Simulation summary

At the DFT (r2SCAN) level, TaZr2C2N [#156] (on the lattice of HfZr2C2N) shows a theoretical Eg of 0.0 eV.